First-principles data

orthorhombic CrB₄ (Immm, No. 71)
functional: PW91
electronic DOS in a window of about ±0.4 eV centered on the Fermi energy: 0.133 states/eV per atom

orthorhombic YScAl₂N₄ (Cmmm, No. 65)
functional: HSE03
calculated E_gap: 1.7 eV

As2SSe2, sheet
functional: PBEsol
lattice parameter a: 3.668 angstrom
cell length b: 9.187 angstrom
height difference Δz between the highest and lowest atoms: 5.750 angstrom

hexagonal ordered Ge₁.₅Si₁.₅N₄ (P6̄, No. 174), antimony replacing silicon, sublattice concentration 1/6
functional: PET-OMat-S (machine-learned potential)
ΔE_sub: 5.7 eV

Ta2W2CN3 (Fmm2)
functional: PET-MAD-S 1.6 (machine-learned potential)
formation energy per atom: -0.7 eV/atom

trigonal Cs₅AgSe₃ (P31m, No. 157), neutral cesium vacancy defect (3-fold site), calculated in a cell of 27 atoms
functional: HSEsol
calculated largest E_g near the Fermi energy: 1.457 eV
calculated energy gap between occupied and unoccupied states: 0.157 eV
total magnetic moment per cell: 1 μ_B
largest local spin magnetic moment μ_spin: 0.071 μ_B

Hf2InC MAX phase (P63/mmc), neutral Hf vacancy, 32-atom cell, from the pure elements
functional: PBE
defect formation energy: 5.0 eV

trigonal WMoS₃Se (P3m1, No. 156), neutral tungsten-on-sulfur antisite (site 2 of 3), calculated in a cell of 24 atoms
functional: rev-vdW-DF2
total magnetic moment per cell: 1.964 μ_B
largest local spin magnetic moment μ_spin: 1.131 μ_B